DFT results

InGaZnO4 in the amorphous phase, O vacancy (charge +1; the missing O was bonded to 1 In, 1 Ga and 2 Zn; nearest metals Ga at 1.9 Å, Zn at 2.3 Å, In at 2.4 Å, Zn at 2.4 Å and In at 3.6 Å) | HSE06 hybrid DFT (remark: not checked against measurements; a learned potential made the glass; it may ionize in a larger cell) | energy relative to the mean of the two neighbouring charge states (positive if this form is never stable): 0.30 eV
amorphous oxide with a metal composition of In:Ga:Zn = 1:1:2, O vacancy (charge +1; the missing O was bonded to 1 Ga and 2 Zn; nearest metals Ga at 1.8 Å, Zn at 2.0 Å, Zn at 2.4 Å, Zn at 3.5 Å and Zn at 3.7 Å) | HSE06 hybrid DFT (remark: not checked against measurements; a learned potential made the glass) | energy relative to the mean of the two neighbouring charge states (positive if this form is never stable): 0.69 eV